[r2SCAN] Hg1 Te3 Zn2 (I-4m2), (100) face, film thickness 4.4 Å: VBM depth below vacuum = 5.33 eV
[rVV10] Pd1 S6 Ti2 (P-1), two-dimensional crystal, 3 layers thick: VBM depth below vacuum = 5.78 eV
[PBEsol] Cs2 F5 O1 V1 (I4mm), (100) face, film thickness 9.3 Å: VBM depth below vacuum = 7.56 eV
[HSE06] Br3 Li1 Sn1, two-dimensional crystal: VBM depth below vacuum = 7.00 eV
[PBEsol] Be1 Cd1 Se2 (I-42d), (110) face, film thickness 4.0 Å: VBM depth below vacuum = 6.17 eV
[LDA] Ge2 Si1 Sn3 (I-4m2), (100) face, d_slab = 6.5 Å, hydrogen termination: VBM depth below vacuum = 4.59 eV
[HSE06] hexagonal LaH3O3 (P6_3/m), (0001) face, film thickness 3.8 Å: VBM depth below vacuum = 6.95 eV
[PBEsol] ordered Sb2S0.5Te2.5, two-dimensional crystal: VBM depth below vacuum = 4.85 eV
[PBEsol+D3] Hg1 P1 Sb1 (P3m1), (11-20) face, film thickness 3.8 Å: VBM depth below vacuum = 4.65 eV
[optB88-vdW] As1 P1 Sr2 Zn1 (Cmc2_1), (110) face, film thickness 4.1 Å: VBM depth below vacuum = 3.39 eV
[GAM] I2 Mg1 (P3m1), two-dimensional crystal, thickness 1 layer: VBM depth below vacuum = 6.30 eV
[r2SCAN] Cs1 Se3 Sn1 (P-1), (100) face, film thickness 17.7 Å: VBM depth below vacuum = 5.32 eV
[PBEsol] Mn1 O4 Pd1, N_{O} (next to 2 Mn and 1 Pd) in a sheet, site fraction 1/24 (remark: not the ground state; doubtful): VBM depth below vacuum = 7.41 eV
[r²SCAN+rVV10] 2H-SnS2, two-dimensional crystal, 2 layers thick: VBM depth below vacuum = 7.07 eV; vs measured: SnS2 (P-3m1): ionisation energy = 6.44 eV (single crystal, 300 K, slight surface contamination, possible band bending, XPS)
[HSE06] Al4 As1 Ga1 Sb4 (Imm2), (010) face, film thickness 10.7 Å: VBM depth below vacuum = 5.24 eV
[r²SCAN+D3(BJ)-ATM] H1 Se2 Y1, two-dimensional crystal: VBM depth below vacuum = 6.25 eV